Compound; Space group; Case; Theory; Result; expt.
cuprite-type Ag₂O; -; -; DFT-PBEsol; "mass per unit volume 7.380 g/cm³; average nearest-neighbor distance ⟨dNN⟩ 2.038 Å; a 4.707 Å; mean bond length between the Ag site and its 2 nearest neighbours 2.038 Å"; density = 7.22 g/cm³ (cubic, 298 K), a = 4.76 Å
ZrWN₂; P-6m2; -; DFT-PBE; "mass per unit volume 9.741 g/cm³; average nearest-neighbor distance ⟨dNN⟩ 2.122 Å; a 3.675 Å; cell length c 4.418 Å; mean bond length between the Zr site and its 4 nearest neighbours 2.143 Å"; -
BaHgAs; P6₃/mmc; -; DFT-PBEsol; "mass per unit volume 7.809 g/cm³; average nearest-neighbor distance ⟨dNN⟩ 3.068 Å; a 4.915 Å; mean bond length between the Hg site and its 3 nearest neighbours 2.837 Å"; -
rock-salt KCl; -; -; DFT-PBE; "mass per unit volume 1.904 g/cm³; average nearest-neighbor distance ⟨dNN⟩ 3.192 Å; a 6.383 Å; mean bond length between the K site and its 6 nearest neighbours 3.192 Å"; density = 1.988 g/cm³ (sylvite, 298 K), a = 6.291 Å (rock salt)
Hf₃TaC₄; R-3m; -; DFT-PBE; "mass per unit volume 13.04 g/cm³; average nearest-neighbor distance ⟨dNN⟩ 2.287 Å; a 3.251 Å; cell length c 31.91 Å; mean bond length between the Hf site and its 6 nearest neighbours 2.314 Å"; -
LaTiCoAu; Amm2; -; DFT-PBEsol; "mass per unit volume 9.600 g/cm³; average nearest-neighbor distance ⟨dNN⟩ 2.481 Å; a 4.475 Å; unit cell dimension b 3.538 Å; cell length c 9.672 Å; mean bond length between the Ti site and its 7 nearest neighbours 2.814 Å"; -
Au4Cu; R-3m; -; DFT-PBE; "mass per unit volume 16.72 g/cm³; average nearest-neighbor distance ⟨dNN⟩ 2.775 Å; a 2.892 Å; cell length c 35.02 Å; mean bond length between the Cu site and its 12 nearest neighbours 2.795 Å"; -
GeSnO4; Cmmm; -; DFT-PBE; "mass per unit volume 6.365 g/cm³; average nearest-neighbor distance ⟨dNN⟩ 1.952 Å; a 6.524 Å; unit cell dimension b 6.637 Å; cell length c 3.077 Å; mean bond length between the Sn site and its 6 nearest neighbours 2.064 Å"; -
ZrSnS4; Imma; -; DFT-PBE; "mass per unit volume 3.825 g/cm³; average nearest-neighbor distance ⟨dNN⟩ 2.576 Å; a 7.395 Å; unit cell dimension b 7.423 Å; cell length c 10.70 Å; mean bond length between the Zr site and its 6 nearest neighbours 2.591 Å"; -
CuGaTe₂; P4/mmm; -; DFT-PBEsol; "mass per unit volume 7.367 g/cm³; average nearest-neighbor distance ⟨dNN⟩ 2.769 Å; a 3.976 Å; cell length c 5.538 Å; minimum distance from Cu to any other atom 2.769 Å"; CuGaTe2 (chalcopyrite, I-42d): density = 5.95 g/cm³ (298 K)
ZrSiO4; P-4m2; -; DFT-PBE; "mass per unit volume 4.800 g/cm³; average nearest-neighbor distance ⟨dNN⟩ 1.884 Å; a 3.333 Å; cell length c 5.710 Å; mean bond length between the Si site and its 4 nearest neighbours 1.813 Å"; ZrSiO4 (zircon, I41/amd): density = 4.56 g/cm³ (theoretical density)
PbAl2HfO6; R32; -; DFT-r2SCAN; "mass per unit volume 8.527 g/cm³; average nearest-neighbor distance ⟨dNN⟩ 1.970 Å; a 5.290 Å; cell length c 12.91 Å; mean bond length between the Pb site and its 12 nearest neighbours 2.675 Å"; -
ordered BaZr₀.₅Ti₀.₅O₃; Fm-3m; -0.8% biaxial strain parallel to (110); DFT-PBEsol; "mass per unit volume 6.331 g/cm³; average nearest-neighbor distance ⟨dNN⟩ 2.158 Å; shortest center-to-vertex distance in the O coordination polyhedron 1.960 Å; maximum distance from O to its first-shell neighbors 2.092 Å; perpendicular strain ε⊥ along the (110) normal 0.537 %"; -
CdCu; Amm2; -; DFT-PBEsol; "mass per unit volume 8.805 g/cm³; cell length c 8.280 Å"; -
TaV₄CN₄; P3m1; -; DFT-PBE; "mass per unit volume 8.107 g/cm³; average nearest-neighbor distance ⟨dNN⟩ 2.097 Å; a 2.817 Å; cell length c 13.50 Å; mean bond length between the V site and its 6 nearest neighbours 2.095 Å"; -
NbPtS4; P2/m; -; PBE+D3(BJ); "mass per unit volume 6.107 g/cm³; average nearest-neighbor distance ⟨dNN⟩ 2.425 Å; a 5.427 Å; unit cell dimension b 3.498 Å; cell length c 5.962 Å; lattice angle β of the conventional cell 90.84 degrees"; -